DFT results

[transition-state theory on r2SCAN+rVV10] OH/4H-SiC(0001) (one OH on every first-layer Si), butanethiol adsorbed, 0.98 nm² cell (remark: not checked against measurements; on the hexagonally stacked one of this polytype's two terraces): log10 k_des (k_des in s⁻¹) for desorption of the intact molecule at 150 °C = 12.1
[BEEF-vdW on rescaled rev-vdW-DF2 geometries] In-doped stepped Ru(10-15) (one dopant atom on the Ru site 3.9 Å below the surface) (remark: the same calculation in rev-vdW-DF2 missed its lab check on pure metals): In-on-Ru defect formation energy E_f (chemical potentials: gas-phase InH3 − 3/2 H2 for In, elemental solid for Ru) = -1.10 eV
[r²SCAN] zinc-blende CdS [F-43m], B on S's site: Bader charge on B for defect charge state q = +3 = 1.74 e, Bader charge on B for defect charge state q = +1 = 1.04 e, Bader charge on B for defect charge state q = -1 = -0.57 e
[r²SCAN] sapphire (aluminum oxide), C_Al center, in its lowest form at each charge (remark: not checked against measurements): defect relaxation volume for q = 0 = -0.2 Å³
[ωB97M-V/C-PCM//B3LYP-D4 with no outer waters] ligand substitution in aqueous medium ([Ti(OH)4(H2O)2] + C4H6O6 ⇄ [Ti(C4H4O6)(OH)2(H2O)2] + 2 H2O), ligand, in any protonation state: L-tartrate (remark: not checked against measurements, and ωB97M-V/SMD's mean absolute error on binding constants is 8.1 log units): common logarithm of the reaction equilibrium constant at 25 °C = 10.1
[HSE06 on r2SCAN geometries] amorphous In-Zn mixed oxide with a molar In-to-Zn ratio of 2:1, O atom (bonded to 3 In; 2.74 Å from the defect) at an O vacancy holding one H (charge +1; as H on metal; the missing O was bonded to 3 In; nearest metals In at 1.8 Å, In at 2.1 Å, In at 3.5 Å, In at 3.6 Å and In at 3.6 Å) (remark: such values missed their lab check; a learned potential made the glass; includes a lasting rearrangement of the glass): NQCC C_Q for ¹⁷O = 5.67 MHz
[r2SCAN-D4/SMD//B3LYP-D4 with 12 explicit outer waters] complexation of aqueous [Ge(OH)4] by H4SiO4 to form [Ge(H3SiO4)(OH)3] with loss of H2O, ligand, in any protonation state: silicate (remark: not checked against measurements, and ωB97M-V/SMD's mean absolute error on binding constants is 1.8 log units): common logarithm of the reaction equilibrium constant at 25 °C = 0.5
[PBE0-D3(BJ)/SMD//B3LYP-D4 with no outer waters] aqueous conversion of [Mn(HO2)2(H2O2)(OH)(H2O)2] (octahedral, quintet, ligand bound by 2 O and 1 OH, protonated at O ×3 and coordinated O) to [Mn(HO2)3(H2O)2] (square pyramidal, quintet, ligand bound by 3 O, protonated at O ×3), balanced by liquid water; ligand, in any protonation state: peroxide (remark: not checked against measurements): ΔG°(25 °C) = -9.7 kJ/mol
[binary-encounter-Bethe (BEB) theory on Hartree-Fock orbitals with an ωB97M-V threshold] gaseous WOCl4(PMe3), name: tetrachlorooxo(trimethylphosphine)tungsten (remark: not checked against measurements; Hartree-Fock's electronic state may differ from DFT's): total cross section for ionization by electron impact at 10 eV = 0.0510 Å², total cross section for ionization by electron impact at 12 eV = 0.496 Å², total cross section for ionization by electron impact at 15 eV = 2.92 Å², total cross section for ionization by electron impact at 20 eV = 9.25 Å², total cross section for ionization by electron impact at 30 eV = 18.6 Å², total cross section for ionization by electron impact at 50 eV = 26.6 Å²
[RPBE] F at the coherent interface of W(001) with TiN(001), one solute atom per 0.80 nm², matched at 1:1 surface cells, rotated by 0°, TiN strained by 5.9% and 5.9% (remark: the same calculation in r2SCAN missed its lab check; an idealized interface, with no sites tried inside the TiN; a lower, rearranged form isn't counted): change in ideal work of separation per segregant atom, Rice-Wang thermodynamic model, segregant on the TiN fracture surface (negative if embrittling) = -4.98 eV
[HSE06 on r2SCAN+rVV10 geometries] Hf in place of Zr at the 180° domain wall on (100) in polar orthorhombic (Pca21) ZrO2, with the tetragonal pattern kept and the polar layers in register, charge 0, defect at (0, 0, 0) of the non-polar parent's cell, one defect per 51 Å² of wall (remark: not checked against measurements): magnitude of the energy change of the defect from one domain to the other = 0.000 eV
[RPBE//rev-vdW-DF2] reaction Ti(CH3CH(CH3)O)2(NH3)* → Ti(CH3CH(CH3)OH)(CH3CH(CH3)O)(NH2)* on N/Ti-terminated TiN(100): activation barrier relative to the adsorbed reactant = 0.97 eV
[RPBE//r2SCAN+rVV10] initially bare RuO2(110), after replacing 7.7 O per nm² by 2 Cl each, reaction O(surface) + Cl2(g) → 2 Cl(surface) + 1/2 O2(g), 1.18 nm² cell (remark: not checked against measurements; a rebuilt layer, which a real surface needn't reach; its electronic state is in doubt): average ΔE of reaction over the coverage range from zero to the present coverage = 0.13 eV
[dielectric-dependent range-separated hybrid r2SCAN] Re substituting for Ti in free-standing monolayer TiS3 (remark: depends on the cell's size; such values missed their lab check): acceptor ionization energy (0/-) = 1.59 eV, E_CBM - E(0/-) = -0.08 eV, ε(0/-1) vs. vacuum = -4.44 eV
[HSE06 on r2SCAN geometries] a-InGaZnO (In:Ga:Zn = 3:2:1), O atom (neighbours Zn at 1.93 Å (which has 4 O), Zn at 2.00 Å (4 O), In at 2.15 Å (6 O), In at 2.37 Å (6 O); H at 2.27 Å; 2.28 Å from the defect) at interstitial H (charge 0; as H on metal; nearest metals Zn at 1.7 Å, Ga at 2.5 Å, In at 2.8 Å, Ga at 2.9 Å and In at 2.9 Å) (remark: a learned potential made the glass; this form is never the stable one in HSE06): isotropic ¹⁷O hyperfine constant a_iso = -54.0 MHz, ¹⁷O hyperfine tensor eigenvalue closest to zero = -13.0 MHz, ¹⁷O hyperfine coupling Ayy (intermediate-magnitude principal value) = -13.0 MHz, ¹⁷O hyperfine tensor eigenvalue of greatest magnitude = -135 MHz
[ωB97M-V//r2SCAN+rVV10] NiCl2(10-14) surface, reaction Ni(NMe3)2* + 2 Cl* → Ni vacancy + NiCl2(NMe3)2(g) at a top Ni atom (originally bonded to 5 Cl), 1.44 nm² cell (remark: not checked against measurements): energy cost of releasing the etch product from the surface into the gas phase = 2.06 eV
[LAK on r2SCAN geometries] amorphous In-Ga mixed oxide with a molar In-to-Ga ratio of 1:5, metal atom (of those within 4 Å) whose 1s level changes most at an O vacancy (charge +2) (remark: such values missed their lab check; a learned potential made the glass; some sites include a lasting rearrangement of the glass): magnitude of the ⁷¹Ga quadrupole coupling constant C_Q, averaged over 6 sites where the metal is Ga = 22.5 MHz, ⁷¹Ga nuclear quadrupole coupling constant C_Q (smallest absolute value, 6 sites with Ga in that position) = 10.6 MHz, greatest absolute value of e²qQ/h (C_Q) for ⁷¹Ga among 6 such sites occupied by gallium = 34.5 MHz, 1σ spread in the absolute ⁷¹Ga quadrupole coupling constant C_Q across 6 sites where the atom is Ga = 8.2 MHz
[ωB97M-V/SMD//B3LYP-D4] the aqueous cleavage of the Si-N bond of Si(NH2)F2-NH2 (a cluster model of silicon nitride) by acid hydrolysis with H3O⁺, 3 further explicit waters, etchant at 1 mol/L, associative path (remark: this method missed its lab check; another path, with a much lower barrier, may be taken instead; ωB97M-V's Si-N barriers are far below those from measured etch rates): Gibbs free energy barrier at 25 °C (largest rise from the reactants or any preceding minimum) = 58.5 kJ/mol, log10 of the per-bond transition state theory rate in s⁻¹ at 25 °C in 1 M etchant = 2.5
[r2SCAN+rVV10//rev-vdW-DF2] reaction Rh(CH2CHCHCH2)(Cp)* + O* → Rh(cyclo[CCHCHCHCH])(CH2CHCHCH2)* + OH* on Rh(211) (remark: this method puts whole depositions too far uphill; the slab's lower magnetic state isn't used): surface reaction energy ΔE, each adsorbate in its own cell = -1.20 eV
[r²SCAN] amorphous In-Ga-Zn oxide (In:Ga:Zn = 1:1:4), Zn atom (bonded to 4 O at 1.88 to 2.01 Å), defect-free, quenched sample 2 (remark: such values missed their lab check; a learned potential made the glass): ⁶⁷Zn quadrupole coupling constant (C_Q) = 15.6 MHz, quadrupolar asymmetry parameter ηQ = 0.70
[transition-state theory on RPBE with r2SCAN+rVV10's prefactor] lone Ru ad-atom on Cu(110) (remark: the same calculation in r2SCAN+rVV10 missed its lab check on barriers; the adatom is metastable, as it's lower once it enters or rearranges the surface): hopping rate per path in the second easiest direction at 25 °C = 1.1e-17 s⁻¹, hopping rate per path in the second easiest direction at 100 °C = 9.8e-12 s⁻¹, hopping rate per path in the second easiest direction at 250 °C = 6e-05 s⁻¹, hopping rate per path in the second easiest direction at 400 °C = 0.34 s⁻¹
[CCSD(T)//ωB97X-D3(BJ)] gas-phase dissociation GeMe2I2 → GeMe2I + I (remark: not checked against measurements): bond strength (BDE, 0 K) = 2.88 eV
[DD-r2SCAN] C-type yttria, nearest-neighbor N_O–Va_O pair, in its lowest form at each charge (remark: not checked against measurements): minimum eigenvalue of the elastic dipole tensor P(q = +1), electron chemical potential at the VBM (positive for a defect that expands the host) = -0.7 eV, second-largest principal value of the elastic dipole tensor Pij at q = +1 with the Fermi level at the valence band edge (positive sign for expansion) = 5.7 eV, largest eigenvalue of the defect force-dipole tensor at charge +1, with the Fermi level at the valence band edge (positive when the defect expands the lattice) = 7.1 eV
[ωB97M-V//ωB97X-D3(BJ)] the gas-phase ion-pair formation e⁻ + Mo(NtBu)2(NH2) → Mo(NtBu)(NH2)⁻ + NtBu⁺ (rearranged) + e⁻ (remark: not checked against measurements): thermochemical threshold Eth(0 K) = 9.75 eV